Relaxed structures from a DFT study of Cu on Sn's site in SnO2 (P42/mnm)

They can include metastable forms and reference structures, such as a clean host or a free molecule. Learned potentials proposed many of the starting structures, and made any amorphous part.

A periodic cell (CuO80Sn39, charge -2, net moment 1 μB), relaxed in HSE06:
120
Lattice="9.5191 -4.7596 -6.4013 -4.7596 -9.5191 6.4013 -9.5191 4.7596 -6.4013" pbc="T T T"
O 0.909 -0.919 -11.222
O 1.44 -3.29 -9.604
O -1.465 -1.481 -9.595
Sn -0.002 -0.017 -9.606
O -3.302 1.463 -9.595
O -3.812 -5.668 -8.001
O 3.811 -3.851 -8.002
O -0.931 -3.849 -8.002
Sn -2.409 -2.404 -8.002
Sn 2.391 -2.385 -8.002
O -3.848 -0.925 -8.002
O 0.924 -0.932 -8.002
O -5.692 0.936 -8.002
O -3.292 -8.062 -6.395
O -1.44 -6.229 -6.399
O 3.31 -6.189 -6.4
Sn -4.792 -4.8 -6.395
Sn 0 -4.759 -6.4
Sn 4.793 -4.718 -6.396
O -3.31 -3.33 -6.4
O 1.44 -3.29 -6.399
O -1.465 -1.48 -6.408
O -6.224 -1.443 -6.41
Sn -4.762 0.016 -6.403
Sn -0.002 -0.017 -6.398
O -8.072 1.464 -6.408
O -3.302 1.462 -6.409
O 6.194 -3.32 -6.329
O -5.677 -8.61 -4.777
O -0.909 -8.6 -4.781
O 3.865 -8.566 -4.822
Sn -2.369 -7.151 -4.795
Sn 7.118 -7.152 -4.797
Sn -7.139 -7.139 -4.844
Sn 2.401 -7.126 -4.805
O -3.796 -5.671 -4.781
O 0.927 -5.675 -4.799
O 5.654 -5.713 -4.78
O -5.652 -3.805 -4.779
O -0.927 -3.844 -4.799
O 3.797 -3.847 -4.783
Sn -7.118 -2.367 -4.797
Sn -2.401 -2.393 -4.805
Sn 2.369 -2.368 -4.795
O -3.867 -0.955 -4.823
O -8.593 -0.916 -4.803
O 0.909 -0.919 -4.781
O -5.724 0.911 -4.821
Sn -7.15 2.391 -4.807
O -3.328 1.437 -3.277
O -1.468 -10.977 -3.207
Sn 0.052 -9.563 -3.179
Sn 4.726 -9.561 -3.206
O -3.297 -8.074 -3.196
O 1.471 -8.052 -3.211
O 6.209 -8.089 -3.202
O -6.217 -6.222 -3.193
O -1.447 -6.224 -3.194
O 3.296 -6.203 -3.192
Sn -4.758 -4.775 -3.199
Sn 0 -4.759 -3.198
Sn -9.517 -4.742 -3.204
Sn 4.758 -4.743 -3.2
O -8.055 -3.279 -3.194
O -3.296 -3.316 -3.192
O 1.447 -3.296 -3.194
O -10.96 -1.47 -3.203
O -1.471 -1.467 -3.211
O -6.21 -1.43 -3.202
Sn -9.519 0 -3.202
Sn -4.727 0.04 -3.207
Cu 2.38 -11.899 -1.6
O 0.947 -10.463 -1.6
O -5.679 -8.613 -1.6
O -0.907 -8.604 -1.6
O 3.862 -8.577 -1.6
Sn -2.366 -7.161 -1.6
Sn 2.389 -7.152 -1.6
Sn -7.139 -7.139 -1.6
O -8.6 -5.665 -1.6
O -3.827 -5.696 -1.6
O 0.924 -5.684 -1.6
O -10.443 -3.827 -1.6
O -5.672 -3.835 -1.6
O -0.924 -3.835 -1.6
Sn -11.911 -2.375 -1.6
Sn -7.11 -2.356 -1.6
Sn -2.389 -2.367 -1.6
Sn 2.366 -2.358 -1.6
O -8.588 -0.91 -1.6
O -3.862 -0.942 -1.601
O 0.907 -0.915 -1.6
Sn 4.708 -14.235 -0.021
O -1.468 -10.976 0.006
Sn 0.052 -9.563 -0.021
O -3.296 -8.074 -0.004
O 1.471 -8.053 0.01
O -10.982 -6.205 -0.004
O -6.217 -6.222 -0.007
O -1.447 -6.223 -0.006
Sn -4.758 -4.776 -0.001
Sn 0 -4.76 -0.003
Sn -9.517 -4.742 0.004
O -8.055 -3.279 -0.007
O -3.296 -3.316 -0.008
O -1.471 -1.467 0.01
O 3.328 -10.956 0.077
O 0.917 -10.429 1.625
O -5.677 -8.609 1.576
O -0.909 -8.6 1.58
Sn -2.369 -7.151 1.594
Sn -7.14 -7.14 1.643
O -8.601 -5.669 1.576
O -3.797 -5.672 1.582
O -0.927 -3.844 1.599
O -6.194 -6.199 3.129
O -1.463 -10.964 3.205
Sn -4.811 -9.475 3.222
O -3.292 -8.062 3.195
O -5.707 -8.576 4.801

A periodic cell (CuO80Sn39, net moment 3 μB), relaxed in HSE06:
120
Lattice="9.5191 -4.7596 -6.4013 -4.7596 -9.5191 6.4013 -9.5191 4.7596 -6.4013" pbc="T T T"
O 0.907 -0.897 -11.256
Sn -0.002 0.001 -9.657
O 1.441 -3.287 -9.608
O -1.475 -1.465 -9.604
O -3.293 1.446 -9.609
O -3.84 -5.684 -8
O -0.928 -3.832 -8
O 3.825 -3.841 -8.007
Sn -2.384 -2.367 -7.987
Sn 2.365 -2.369 -8.005
O -3.85 -0.915 -7.998
O 0.91 -0.915 -8.017
O -5.696 0.937 -8.007
Cu -4.662 -9.423 -6.401
O -3.297 -8.068 -6.401
O -1.46 -6.223 -6.401
O 3.306 -6.218 -6.401
Sn -4.761 -4.766 -6.401
Sn -0.006 -4.761 -6.401
Sn 4.739 -4.743 -6.401
O -3.306 -3.298 -6.401
O 1.452 -3.298 -6.401
O 6.199 -3.302 -6.401
O -6.23 -1.448 -6.401
O -1.458 -1.448 -6.401
Sn -4.783 0.021 -6.401
O -8.059 1.445 -6.401
O -3.301 1.454 -6.401
O -5.659 -8.611 -4.856
O -0.906 -8.598 -4.796
O 3.854 -8.59 -4.804
Sn -7.112 -7.169 -4.814
Sn -2.389 -7.158 -4.806
Sn 2.379 -7.139 -4.801
O -3.84 -5.684 -4.803
O 0.924 -5.675 -4.801
O 5.704 -5.674 -4.817
O -5.683 -3.838 -4.802
O -0.928 -3.832 -4.803
O 3.826 -3.841 -4.795
Sn -7.138 -2.38 -4.8
Sn -2.384 -2.367 -4.816
Sn 2.365 -2.369 -4.797
O -8.606 -0.92 -4.792
O -3.849 -0.915 -4.805
O 0.91 -0.915 -4.786
O -5.696 0.937 -4.796
Sn -7.166 2.414 -4.811
Sn 7.095 -7.172 -4.744
O -1.464 -10.973 -3.201
Sn 0.01 -9.53 -3.198
Sn 4.747 -9.537 -3.194
O -3.297 -8.056 -3.195
O 1.467 -8.063 -3.201
O 6.198 -8.073 -3.169
O -6.213 -6.232 -3.201
O -1.46 -6.208 -3.203
O 3.309 -6.217 -3.204
Sn -9.509 -4.77 -3.204
Sn -4.772 -4.778 -3.207
Sn -0.005 -4.751 -3.205
Sn 4.754 -4.747 -3.195
O -8.053 -3.304 -3.2
O -3.321 -3.313 -3.232
O 1.441 -3.287 -3.195
O -6.211 -1.458 -3.197
O -1.475 -1.465 -3.199
O -10.979 -1.449 -3.198
Sn -9.524 0.008 -3.197
Sn -4.766 0.013 -3.206
O -3.293 1.446 -3.194
Sn -0.002 0.002 -3.145
Sn -2.424 -2.412 -1.657
Sn 2.407 -11.928 -1.588
O 0.934 -10.457 -1.603
O -5.678 -8.605 -1.617
O -0.909 -8.601 -1.597
O 3.836 -8.598 -1.6
Sn -7.135 -7.153 -1.602
Sn -2.369 -7.144 -1.603
Sn 2.381 -7.14 -1.601
O -8.583 -5.685 -1.601
O -3.819 -5.663 -1.597
O 0.913 -5.679 -1.609
O -10.426 -3.839 -1.605
O -5.665 -3.83 -1.598
O -0.923 -3.803 -1.582
Sn -11.908 -2.398 -1.596
Sn -7.14 -2.379 -1.601
Sn 2.353 -2.345 -1.59
O -8.595 -0.916 -1.6
O -3.816 -0.914 -1.584
O 0.906 -0.898 -1.547
O -1.462 -10.98 0
O 3.286 -10.958 0
Sn -4.755 -9.51 0
Sn 0.017 -9.537 0
O -3.297 -8.053 0
O 1.457 -8.056 0
O -10.954 -6.229 0
O -6.207 -6.228 0
O -1.454 -6.211 0
Sn -9.515 -4.764 0
Sn -4.759 -4.767 0
Sn 0.012 -4.768 0
O -8.053 -3.303 0
O -3.276 -3.267 0
O -1.379 -1.371 0
O 0.934 -10.457 1.603
O -5.678 -8.605 1.616
O -0.909 -8.601 1.597
Sn -7.135 -7.153 1.602
Sn -2.369 -7.144 1.603
O -8.583 -5.685 1.601
O -3.819 -5.663 1.597
O -0.923 -3.804 1.582
O -1.464 -10.972 3.201
O -3.297 -8.056 3.196
O -6.213 -6.232 3.201
O -5.659 -8.611 4.855

A periodic cell (CuO80Sn39, charge +1, net moment 4 μB), relaxed in HSE06:
120
Lattice="9.5191 -4.7596 -6.4013 -4.7596 -9.5191 6.4013 -9.5191 4.7596 -6.4013" pbc="T T T"
O 0.923 -0.921 -11.237
O 1.452 -3.298 -9.601
O -1.449 -1.423 -9.618
Sn 0.086 -0.082 -9.579
O -3.266 1.443 -9.636
O -3.851 -5.679 -7.997
O -0.921 -3.826 -8.002
O 3.863 -3.84 -8.001
Sn -2.376 -2.37 -8.003
Sn 2.397 -2.405 -7.997
O -3.828 -0.914 -8.003
O 0.947 -0.945 -7.968
O -5.663 0.927 -8.013
O -3.384 -8.082 -6.401
O -1.483 -6.223 -6.401
O 3.299 -6.224 -6.401
Sn -0.01 -4.761 -6.401
Sn 4.764 -4.78 -6.401
Sn -4.753 -4.742 -6.401
O -3.3 -3.289 -6.401
O 1.478 -3.33 -6.401
O 6.228 -3.293 -6.401
O -6.221 -1.453 -6.401
O -1.454 -1.449 -6.401
Sn -4.758 0.006 -6.401
O -8.041 1.43 -6.401
O -3.275 1.448 -6.401
Cu -9.424 4.662 -6.401
O -5.656 -8.621 -4.899
O -0.938 -8.606 -4.822
O 3.829 -8.599 -4.796
Sn -2.406 -7.158 -4.821
Sn 2.368 -7.141 -4.801
Sn 7.17 -7.124 -4.817
Sn -7.228 -7.045 -4.811
O -3.851 -5.679 -4.806
O 0.907 -5.687 -4.803
O 5.701 -5.676 -4.805
O -5.693 -3.836 -4.804
O -0.921 -3.826 -4.801
O 3.863 -3.839 -4.802
Sn -7.149 -2.373 -4.801
Sn -2.376 -2.37 -4.8
Sn 2.397 -2.405 -4.805
O -8.611 -0.927 -4.795
O -3.828 -0.914 -4.8
O 0.947 -0.945 -4.835
O -5.663 0.927 -4.79
Sn -7.14 2.373 -4.809
O -1.475 -10.968 -3.202
Sn -0.03 -9.496 -3.217
Sn 4.766 -9.497 -3.194
O -3.347 -8.056 -3.221
O 1.445 -8.059 -3.2
O 6.231 -8.041 -3.208
O -6.201 -6.237 -3.235
O -1.485 -6.222 -3.218
O 3.3 -6.22 -3.204
Sn -0.011 -4.766 -3.204
Sn 4.767 -4.773 -3.202
Sn -9.549 -4.736 -3.184
Sn -4.753 -4.738 -3.207
O -8.075 -3.299 -3.201
O -3.288 -3.281 -3.194
O 1.452 -3.298 -3.201
O -11.004 -1.462 -3.184
O -6.22 -1.461 -3.197
O -1.449 -1.423 -3.185
Sn 0.085 -0.082 -3.223
Sn -9.53 -0.007 -3.197
Sn -4.753 -0.014 -3.199
O -3.266 1.443 -3.167
Sn 2.292 -11.804 -1.591
O 0.869 -10.39 -1.592
O -5.658 -8.615 -1.633
O -0.967 -8.576 -1.619
O 3.826 -8.595 -1.597
Sn -7.118 -7.152 -1.609
Sn -2.405 -7.113 -1.606
Sn 2.37 -7.133 -1.6
O -8.586 -5.692 -1.618
O -3.852 -5.666 -1.604
O 0.908 -5.687 -1.606
O -10.457 -3.846 -1.58
O -5.691 -3.84 -1.606
O -0.918 -3.836 -1.601
Sn -11.925 -2.399 -1.58
Sn -7.151 -2.382 -1.601
Sn -2.349 -2.365 -1.585
Sn 2.38 -2.387 -1.592
O -8.612 -0.927 -1.598
O -3.818 -0.916 -1.596
O 0.923 -0.921 -1.566
O -1.449 -10.983 0
O 3.29 -10.974 0
Sn -4.766 -9.505 0
Sn -0.07 -9.457 0
O -3.316 -8.046 0
O 1.434 -8.049 0
O -10.951 -6.245 0
O -6.202 -6.232 0
O -1.472 -6.208 0
Sn -9.505 -4.786 0
Sn 0.001 -4.763 0
Sn -4.767 -4.742 0
O -8.063 -3.313 0
O -3.289 -3.286 0
O -1.423 -1.394 0
O 0.869 -10.391 1.592
O -5.658 -8.615 1.632
O -0.967 -8.576 1.619
Sn -7.118 -7.152 1.609
Sn -2.405 -7.113 1.606
O -8.586 -5.692 1.618
O -3.852 -5.666 1.605
O -0.918 -3.836 1.6
O -1.475 -10.968 3.201
O -3.346 -8.056 3.221
O -6.201 -6.238 3.235
O -5.656 -8.621 4.899

A periodic cell (CuO80Sn39, net moment 3 μB), relaxed in HSE06:
120
Lattice="9.5191 -4.7596 -6.4013 -4.7596 -9.5191 6.4013 -9.5191 4.7596 -6.4013" pbc="T T T"
O 0.908 -0.909 -11.243
O 1.443 -3.295 -9.599
O -1.457 -1.423 -9.616
Sn 0.086 -0.086 -9.586
O -3.27 1.446 -9.629
O -3.847 -5.672 -8.001
O -0.926 -3.826 -8.002
O 3.845 -3.845 -7.998
Sn -2.385 -2.368 -8.005
Sn 2.392 -2.406 -7.993
O -3.84 -0.911 -8.004
O 0.945 -0.946 -7.965
O -5.678 0.935 -8.011
O -3.357 -8.087 -6.39
O -1.475 -6.231 -6.408
O 3.299 -6.22 -6.4
Sn -4.755 -4.752 -6.399
Sn -0.015 -4.765 -6.402
Sn 4.762 -4.766 -6.396
O -3.304 -3.292 -6.403
O 1.46 -3.317 -6.393
O 6.215 -3.292 -6.379
O -1.46 -1.452 -6.404
O -6.225 -1.45 -6.403
Sn -4.769 0.018 -6.402
O -8.046 1.432 -6.4
O -3.285 1.456 -6.41
O -5.669 -8.607 -4.898
O -0.916 -8.615 -4.799
O 3.837 -8.594 -4.804
Sn -2.392 -7.173 -4.822
Sn 2.37 -7.142 -4.802
Sn 7.167 -7.122 -4.822
Sn -7.222 -7.049 -4.809
O -3.837 -5.68 -4.803
O 0.908 -5.69 -4.802
O 5.687 -5.675 -4.799
O -5.686 -3.834 -4.8
O -0.93 -3.841 -4.804
O 3.841 -3.83 -4.799
Sn -7.145 -2.374 -4.801
Sn -2.382 -2.374 -4.8
Sn 2.367 -2.377 -4.795
O -8.609 -0.928 -4.798
O -3.842 -0.915 -4.808
O 0.916 -0.918 -4.787
O -5.683 0.933 -4.795
Sn -7.161 2.395 -4.808
O -1.471 -10.976 -3.196
Sn 0.011 -9.539 -3.2
Sn 4.764 -9.505 -3.201
O -3.338 -8.061 -3.216
O 1.459 -8.07 -3.199
O 6.229 -8.042 -3.212
O -6.195 -6.238 -3.23
O -1.476 -6.231 -3.215
O 3.296 -6.217 -3.204
Sn -0.013 -4.765 -3.203
Sn 4.753 -4.759 -3.203
Sn -9.552 -4.732 -3.187
Sn -4.742 -4.744 -3.206
O -8.071 -3.295 -3.2
O -3.294 -3.283 -3.189
O 1.45 -3.304 -3.197
O -10.991 -1.464 -3.181
O -6.219 -1.456 -3.2
O -1.455 -1.452 -3.211
Sn -9.532 -0.008 -3.197
Sn -4.755 0.001 -3.205
O -3.289 1.455 -3.195
Sn 2.416 -11.93 -1.59
O 0.928 -10.453 -1.59
O -5.655 -8.62 -1.629
O -0.937 -8.598 -1.617
O 3.841 -8.587 -1.599
Sn -7.115 -7.151 -1.61
Sn -2.389 -7.133 -1.607
Sn 2.376 -7.138 -1.601
O -8.586 -5.685 -1.618
O -3.842 -5.678 -1.605
O 0.909 -5.691 -1.606
O -10.454 -3.841 -1.582
O -5.687 -3.842 -1.607
O -0.922 -3.837 -1.601
Sn -11.947 -2.409 -1.584
Sn -7.143 -2.379 -1.601
Sn 2.361 -2.367 -1.591
Sn -2.342 -2.337 -1.588
O -8.601 -0.919 -1.597
O -3.834 -0.91 -1.598
O 0.915 -0.917 -1.571
Cu 0.043 -0.044 -0.061
O -1.457 -10.982 0.005
O 3.294 -10.966 0.02
Sn -4.762 -9.512 0.017
Sn -0.026 -9.501 -0.015
O -3.305 -8.054 -0.004
O 1.451 -8.06 -0.002
O -10.955 -6.24 0.001
O -6.201 -6.224 -0.009
O -1.463 -6.214 -0.006
Sn -9.512 -4.777 -0.001
Sn 0 -4.759 -0.002
Sn -4.754 -4.745 -0.005
O -8.062 -3.308 -0.003
O -3.291 -3.283 -0.009
O -1.427 -1.409 0.01
O 0.879 -10.397 1.606
O -5.676 -8.595 1.614
O -0.937 -8.583 1.596
Sn -7.125 -7.142 1.602
Sn -2.385 -7.125 1.603
O -8.583 -5.69 1.6
O -3.836 -5.665 1.597
O -0.922 -3.842 1.601
O -1.47 -10.969 3.205
Sn -4.759 -9.517 3.242
O -3.306 -8.059 3.193
O -6.206 -6.219 3.208
O -5.655 -8.621 4.839

A periodic cell (CuO80Sn39, charge -1, net moment 2 μB), relaxed in HSE06:
120
Lattice="9.5191 -4.7596 -6.4013 -4.7596 -9.5191 6.4013 -9.5191 4.7596 -6.4013" pbc="T T T"
O 0.906 -0.906 -11.244
O 1.443 -3.3 -9.605
O -1.46 -1.451 -9.594
O -3.293 1.46 -9.602
O -3.832 -5.672 -8.004
O -0.933 -3.838 -8.001
O 3.823 -3.833 -8.003
Sn -2.389 -2.371 -8.006
Sn 2.363 -2.375 -8.005
O -3.851 -0.911 -7.998
O 0.915 -0.916 -8.014
O -5.695 0.941 -8.008
O -3.328 -8.091 -6.402
O -1.465 -6.235 -6.402
O 3.302 -6.213 -6.402
Sn -4.757 -4.76 -6.402
Sn -0.017 -4.767 -6.402
Sn 4.76 -4.747 -6.402
O -3.305 -3.294 -6.402
O 1.443 -3.3 -6.402
O 6.196 -3.28 -6.402
O -1.464 -1.454 -6.402
O -6.226 -1.446 -6.402
Sn -4.777 0.029 -6.402
O -8.048 1.433 -6.402
O -3.294 1.464 -6.402
O -5.663 -8.608 -4.843
O -0.912 -8.608 -4.799
O 3.842 -8.594 -4.804
Sn -7.1 -7.168 -4.811
Sn -2.412 -7.18 -4.82
Sn 2.381 -7.137 -4.802
Sn 7.174 -7.094 -4.819
O -3.832 -5.672 -4.801
O 0.92 -5.68 -4.804
O 5.674 -5.666 -4.799
O -5.669 -3.823 -4.799
O -0.933 -3.838 -4.804
O 3.823 -3.833 -4.802
Sn -7.138 -2.377 -4.802
Sn -2.389 -2.371 -4.799
Sn 2.363 -2.375 -4.799
O -8.607 -0.932 -4.799
O -3.851 -0.911 -4.807
O 0.915 -0.916 -4.791
O -5.695 0.941 -4.797
Sn -7.176 2.413 -4.811
Sn -4.758 -9.517 -3.256
O -1.464 -10.975 -3.201
Sn 0.009 -9.532 -3.199
Sn 4.776 -9.509 -3.204
O -3.297 -8.064 -3.192
O 1.464 -8.064 -3.203
O 6.224 -8.043 -3.217
O -6.2 -6.215 -3.204
O -1.462 -6.231 -3.218
O 3.298 -6.21 -3.203
Sn -9.51 -4.772 -3.204
Sn -0.013 -4.765 -3.204
Sn -4.744 -4.75 -3.199
Sn 4.753 -4.743 -3.199
O -8.055 -3.304 -3.201
O -3.295 -3.283 -3.186
O 1.443 -3.3 -3.199
O -10.981 -1.472 -3.186
O -6.221 -1.451 -3.201
O -1.46 -1.451 -3.211
Sn -9.532 -0.005 -3.199
Sn -4.766 0.017 -3.204
O -3.293 1.46 -3.202
Sn 2.419 -11.928 -1.593
O 0.938 -10.456 -1.607
O -5.672 -8.598 -1.613
O -0.906 -8.604 -1.597
O 3.85 -8.583 -1.605
Sn -7.12 -7.14 -1.604
Sn -2.368 -7.144 -1.605
Sn 2.381 -7.137 -1.602
O -8.58 -5.682 -1.601
O -3.824 -5.676 -1.599
O 0.912 -5.691 -1.604
O -10.431 -3.848 -1.605
O -5.677 -3.835 -1.599
O -0.925 -3.843 -1.603
Sn -11.931 -2.421 -1.584
Sn -7.138 -2.378 -1.601
Sn -2.345 -2.334 -1.584
Sn 2.343 -2.347 -1.593
O -8.599 -0.92 -1.599
O -3.845 -0.907 -1.605
O 0.906 -0.906 -1.561
O -1.463 -10.979 -0.001
O 3.291 -10.948 -0.001
Sn -4.758 -9.517 -0.001
Sn 0.02 -9.543 -0.001
O -3.293 -8.061 -0.001
O 1.469 -8.069 -0.001
O -10.953 -6.235 -0.001
O -6.199 -6.214 -0.001
O -1.452 -6.22 -0.001
Sn -9.517 -4.767 -0.001
Sn 0 -4.755 -0.001
Sn -4.74 -4.748 -0.001
O -8.059 -3.302 -0.001
O -3.292 -3.279 -0.001
O -1.429 -1.424 -0.001
O 0.938 -10.456 1.605
O -5.672 -8.598 1.61
O -0.906 -8.604 1.594
Sn -7.12 -7.14 1.602
Sn -2.368 -7.144 1.603
O -8.58 -5.682 1.599
O -3.824 -5.676 1.597
O -0.925 -3.843 1.6
O -1.464 -10.974 3.199
O -3.297 -8.064 3.19
O -6.2 -6.215 3.202
Sn -4.758 -9.517 3.254
O -5.663 -8.609 4.841
Cu -4.759 -9.517 6.4

A periodic cell (CuO80Sn39, charge -2, net moment 1 μB), relaxed in HSE06:
120
Lattice="9.5191 -4.7596 -6.4013 -4.7596 -9.5191 6.4013 -9.5191 4.7596 -6.4013" pbc="T T T"
O 0.943 -0.949 -11.126
O 1.469 -3.344 -9.583
O -1.47 -1.462 -9.579
Sn 0.001 -0.001 -9.646
O -3.332 1.485 -9.582
O -3.837 -5.672 -8.009
O -0.934 -3.843 -7.999
O 3.824 -3.844 -7.994
Sn -2.396 -2.378 -8.006
Sn 2.364 -2.382 -8.001
O -3.86 -0.915 -7.996
O 0.918 -0.923 -7.995
O -5.709 0.931 -8.004
O -3.323 -8.087 -6.402
O -1.464 -6.233 -6.402
O 3.304 -6.216 -6.402
Sn -4.764 -4.771 -6.402
Sn -0.021 -4.774 -6.402
Sn 4.773 -4.75 -6.402
O -3.312 -3.304 -6.402
O 1.444 -3.313 -6.402
O 6.198 -3.278 -6.403
O -1.473 -1.461 -6.402
O -6.229 -1.449 -6.402
Sn -4.783 0.029 -6.403
Sn 0 0 -6.402
O -8.047 1.431 -6.402
O -3.304 1.468 -6.403
O -0.913 -8.611 -4.792
O 3.844 -8.586 -4.809
Sn -7.097 -7.173 -4.797
Sn -2.423 -7.191 -4.823
Sn 2.38 -7.14 -4.805
Sn 7.184 -7.088 -4.823
O -3.837 -5.672 -4.796
O 0.916 -5.692 -4.808
O 5.673 -5.669 -4.792
O -5.669 -3.82 -4.8
O -0.934 -3.843 -4.806
O 3.823 -3.844 -4.81
Sn -7.139 -2.38 -4.801
Sn -2.396 -2.378 -4.798
Sn 2.364 -2.382 -4.803
O -8.609 -0.94 -4.8
O -3.86 -0.915 -4.809
O 0.918 -0.923 -4.809
O -5.709 0.93 -4.801
Sn -7.179 2.412 -4.795
O -5.699 -8.574 -4.73
O -1.425 -11.006 -3.179
Sn 0.013 -9.541 -3.198
Sn 4.771 -9.509 -3.208
O -3.289 -8.057 -3.178
O 1.465 -8.066 -3.203
O 6.221 -8.049 -3.222
O -6.227 -6.178 -3.183
O -1.46 -6.231 -3.222
O 3.296 -6.213 -3.203
Sn -9.506 -4.781 -3.205
Sn -0.011 -4.77 -3.208
Sn -4.748 -4.749 -3.196
Sn 4.747 -4.738 -3.198
O -8.054 -3.307 -3.2
O -3.299 -3.289 -3.182
O 1.468 -3.342 -3.22
O -10.979 -1.471 -3.182
O -6.223 -1.453 -3.2
O -1.47 -1.463 -3.226
Sn -9.53 -0.011 -3.195
Sn -4.772 0.021 -3.205
Sn 0 0 -3.159
O -3.334 1.487 -3.224
O 0.94 -0.946 -1.673
Sn 2.42 -11.931 -1.608
O 0.95 -10.449 -1.603
O -5.676 -8.597 -1.594
O -0.899 -8.604 -1.594
O 3.85 -8.58 -1.604
Sn -7.123 -7.138 -1.601
Sn -2.362 -7.142 -1.605
Sn 2.38 -7.14 -1.602
O -8.582 -5.676 -1.593
O -3.824 -5.677 -1.597
O 0.91 -5.699 -1.603
O -10.432 -3.851 -1.612
O -5.675 -3.827 -1.595
O -0.922 -3.848 -1.607
Sn -11.942 -2.432 -1.58
Sn -7.139 -2.38 -1.598
Sn -2.336 -2.328 -1.58
Sn 2.339 -2.346 -1.606
O -8.603 -0.933 -1.595
O -3.846 -0.909 -1.611
O -1.455 -10.987 -0.001
O 3.288 -10.951 -0.001
Sn 0.024 -9.548 -0.001
O -3.285 -8.059 -0.001
O 1.47 -8.07 -0.001
O -10.956 -6.242 -0.001
O -6.203 -6.207 -0.001
O -1.447 -6.216 -0.001
Sn -9.531 -4.769 -0.001
Sn -4.738 -4.746 -0.001
Sn 0.006 -4.748 -0.001
O -8.063 -3.304 -0.001
O -3.294 -3.287 -0.001
O -1.436 -1.433 -0.001
Cu 0.001 0 -0.001
O 0.95 -10.45 1.601
O -5.677 -8.597 1.592
O -0.899 -8.604 1.593
Sn -7.123 -7.138 1.598
Sn -2.362 -7.142 1.603
O -8.582 -5.676 1.591
O -3.825 -5.677 1.595
O -0.922 -3.848 1.606
O -1.427 -11.005 3.179
O -3.288 -8.058 3.176
O -6.228 -6.175 3.18
O -5.702 -8.571 4.723
